DFT results

- litidionite (KNaCuSi4O10): r2SCAN+U magnetisation μ_0M 0.051 T
- LiHgUCl6 (P312): r2SCAN+rVV10 electron band mass 44.00 mₑ
- Sr2TmTaO6 (P21/c): r2SCAN shifted to the HSE06 gap refractive index n (λ → ∞) 1.95, high-frequency dielectric constant 3.82, index of refraction at 589 nm 1.99, double refraction at long wavelengths 0.009, Δn at 589 nm 0.010, V_d 39
- ordered Mg0.8Cd0.2S (I-4m2): r2SCAN elastic tensor component C11 94.1 GPa, elastic tensor component C12 33.5 GPa, elastic tensor component C13 52.6 GPa, elastic tensor component C33 73.4 GPa, elastic tensor component C44 30.4 GPa, elastic tensor component C66 11.4 GPa
- CaMg2Au4 (Immm): r2SCAN formation enthalpy -0.63 eV atom⁻¹
- BaZnGa3 (I4mm): r2SCAN DOS at E_F 0.39 per eV per atom
- ordered Sc3AsSe0.5S1.5 (C2/m): r2SCAN Sc 3d orbital occupancy per atom 1.9, barycentre of the filled part of the Sc 3d band referenced to the Fermi energy -3.45 eV, As 4s orbital occupancy per atom 1.6, barycentre of the filled part of the As 4s band referenced to the Fermi energy -11.69 eV, As 4p orbital occupancy per atom 4.1, barycentre of the filled part of the As 4p band referenced to the Fermi energy -3.47 eV
- Ca4InGa2 (R-3m): r2SCAN volume per atom 28.7 Å3/atom
- PdAuSb (I4mm): r2SCAN average Bader charge of Pd -0.18 e, average Bader charge of Au -0.39 e, average Bader charge of Sb 0.57 e
- HfVAl (Amm2): r2SCAN maximum spin moment within an atomic sphere 1.94 Bohr magnetons
- SrGa2I8 (C2/m): r2SCAN+rVV10 shifted to the HSE06 gap refractive index n_b at 589 nm 2.01, principal refractive index at 589 nm (axis inclined 4° to c) 2.04, RI at 589 nm (almost normal to the bc plane) 2.07
- Ta3V3Ir2 (R32): r2SCAN interband part of Im ε(ω) at a photon energy of 0.5 eV 75, interband part of Im ε(ω) at a photon energy of 0.75 eV 74, interband part of Im ε(ω) at a photon energy of 1 eV 54, interband part of Im ε(ω) at a photon energy of 1.25 eV 45, interband part of Im ε(ω) at a photon energy of 1.5 eV 38, interband part of Im ε(ω) at a photon energy of 2 eV 41